compound & method & result \\
\hline
rhodium Σ11(113) boundary hosting phosphorus in interstitial void no. 1 & PET-MAD (a learned potential) & segregation energy per defect -1.09 eV; grain boundary energy -1.03 J/m2; excess volume per unit grain boundary area 1.01 Å \\
Sb impurity occupying Si site 1 in layer 5 of an amorphous Ti$_{0.50}$(Si,Ge)0.50 contact to Si$_{0.5}$Ge$_{0.5}$ (3 Ge and 1 Si neighbors, wide sample 3) & DFT-r2SCAN & added volume ΔV from the dopant 8.63 Å³; energy retained once the dopant has been removed 2e-05 eV; residual volume change after dopant removal (absolute value) 0.058 Å³ \\